Simulation summary

PdAg₂Au₄ intermetallic in Cmmm, No. 65 | r2SCAN meta-GGA | number of 4d electrons per palladium atom in filled states 9.4 | band center ε_4d − EF of occupied Pd states -2.11 eV | number of 4d electrons per silver atom in filled states 9.9 | band center ε_4d − EF of occupied Ag states -4.60 eV | number of 5d electrons per gold atom in filled states 9.8 | band center ε_5d − EF of occupied Au states -4.24 eV
tantalum cobalt boride (Ta₃Co₄B₇) in Cmcm, No. 63 | r2SCAN meta-GGA | magnetic moment 0.08 μB/atom
nickel palladium tantalum telluride (NiPdTaTe₃) in P2₁/m, No. 11 | r²SCAN+rVV10 | density of electronic states at εF 0.37 per eV per atom
cobalt indium germanide (Co₃InGe₂) in P6/mmm, No. 191 | r2SCAN meta-GGA | number of 3d electrons per cobalt atom in filled states 7.9 | band center ε_3d − EF of occupied Co states -2.08 eV | number of 5s electrons per indium atom in filled states 1.3 | band center ε_5s − EF of occupied In states -5.87 eV | number of 5p electrons per indium atom in filled states 2.0 | band center ε_5p − EF of occupied In states -3.46 eV
RbLuNiO3 in Cmcm | r²SCAN+U | number of 3d electrons per nickel atom in filled states 8.2 | mean energy of the filled nickel 3d states measured from the valence band edge -3.62 eV | number of 2p electrons per oxygen atom in filled states 5.1 | mean energy of the filled oxygen 2p states measured from the valence band edge -2.44 eV
cerium americium zirconium oxide (CeAmZr₂O₇) in Imma, No. 74 | r²SCAN+U shifted to the HSE06 gap | static refractive index n(0) 2.05 | electronic contribution to the dielectric constant 4.21 | index of refraction at 589 nm 2.14 | long-wavelength birefringence 0.016 | optical anisotropy Δn (589 nm) 0.006 | direct absorption edge (α = 1 μm⁻¹) 2.49 eV
Sc₂Pt₂InAl₃ intermetallic in Cm, No. 8 | r2SCAN meta-GGA | bulk modulus B0 120 GPa
Tl2MnV2Se6 in C2/m | r²SCAN+rVV10 | Mn local moment 3.64 Bohr magnetons | V local moment 1.81 Bohr magnetons
YPdZn intermetallic in C2/m, No. 12 | r2SCAN meta-GGA | zinc electric field gradient (Vzz) 3.77 ×10²¹ V/m² | asymmetry parameter of the electric field gradient at Zn 0.50 | magnitude of CQ(Zn) 11.1 MHz | highest pure quadrupole resonance frequency of zinc 3.20 MHz
ScCo3P2 in C2/m | r2SCAN meta-GGA | formation energy per atom -0.86 eV per atom
C₁₈H₂₄K₂O₈S₂ in P1̄, No. 2 | r²SCAN+rVV10 | Pugh's ratio B/G 2.13 | longitudinal speed of sound 4.16 km s⁻¹ | shear wave velocity 2.24 km s⁻¹ | mean acoustic wave velocity 2.50 km s⁻¹ | Debye temperature 349 K | minimal lattice thermal conductivity (k_min) 1.1 W m-1 K-1
barium bismuth arsenide (Ba₂BiAs₂) in Immm, No. 71 | r²SCAN+rVV10 | reflectance dip wavelength 490 nm | R_min at the reflectivity dip 40 %
Ni3Zn2Sb in P-3m1 | r2SCAN meta-GGA | shear modulus μ 36.6 GPa | modulus of elasticity in tension 102 GPa | Poisson ratio 0.39 | density 9.16 g/cm3 | K 153 GPa | universal elastic anisotropy (AU) 5.4
Rb6BrCl2F3 in C2/m | r²SCAN+rVV10 shifted to the HSE06 gap | static refractive index n(0) 1.54 | electronic contribution to the dielectric constant 2.37 | index of refraction at 589 nm 1.55 | long-wavelength birefringence 0.016 | optical anisotropy Δn (589 nm) 0.018 | Abbe's number 54
K3DyHo2O6 in C2/m | HSE06 hybrid DFT (remark: 4f levels left out) | calculated bandgap energy 5.57 eV
La3YCu2 in Pmc21 | r2SCAN meta-GGA | unscreened free-carrier plasma energy ħω_p 2.66 eV | smallest eigenvalue of the unscreened plasma frequency tensor 1.88 eV | position of the lowest plasmon resonance 11.25 eV | localised surface plasmon Q factor (−ε1/ε2) for 633 nm light 0.33 | solar absorptance at zero transmittance 38 % | luminous transmittance T_lum for a 10 nm thin film 23 %
Rb₂PdI₂Cl₄ in I4/mmm, No. 139 | r²SCAN+rVV10 | me* (DOS) 0.53 mₑ | electron effective density of states (Nc) at 300 K 9.8e+18 per cm³ | CB1–CB2 separation 0.79 eV | mh* 1.2 mₑ | effective hole mass for density of states calculations 4.4 mₑ | valence-band effective DOS at 300 K 2.3e+20 per cm³
MgGa₉Al₂ intermetallic in P6/mmm, No. 191 | r2SCAN meta-GGA | CIE 1976 lightness 97 | CIELAB a* 0.00 | b* 0.00 | CIELAB chroma C* 0.00
La8Ir4Ag in C2/m | r2SCAN meta-GGA | average Bader charge of La 1.21 e | average Bader charge of Ir -2.12 e | average Bader charge of Ag -1.22 e
Y₃Ru₂Ga intermetallic in P4/mmm, No. 123 | r2SCAN meta-GGA | hyperbolic bandwidth 0.00 eV | mean imaginary dielectric constant ε₂ due to interband transitions at wavelengths of 800 to 2500 nm 17
Mn2FeC in P21/c | r2SCAN meta-GGA | number of 3d electrons per manganese atom in filled states 5.6 | band center ε_3d − EF of occupied Mn states -2.98 eV | number of 3d electrons per iron atom in filled states 6.7 | band center ε_3d − EF of occupied Fe states -2.54 eV | number of 2p electrons per carbon atom in filled states 3.6 | band center ε_2p − EF of occupied C states -5.15 eV
Ni₂Ru₃Ir₆ intermetallic in P1̄, No. 2 | r2SCAN meta-GGA | product of resistivity and electron mean free path along the least favourable axis 10.5 ×10⁻¹⁶ Ω m²
strontium hafnium vanadium oxide (Sr₂HfVO₆) in C2/m, No. 12 | r²SCAN+U shifted to the HSE06 gap | static refractive index n(0) 2.11 | electronic contribution to the dielectric constant 4.44 | index of refraction at 589 nm 2.18 | long-wavelength birefringence 0.087 | optical anisotropy Δn (589 nm) 0.113 | direct absorption edge (α = 1 μm⁻¹) 2.55 eV
Cr₅Al intermetallic in Cmmm, No. 65 | r²SCAN+SOC | magnetocrystalline anisotropy K 0.012 MJ/m³ | magnetic anisotropy energy (MAE) 0.0012 meV per magnetic atom | magnetocrystalline anisotropy field μ₀H_A 0.067 T | magnetic hardness parameter 0.28 | theoretical maximum energy product 20 kJ/m³ | magnetic polarization J (spin only) 0.44 T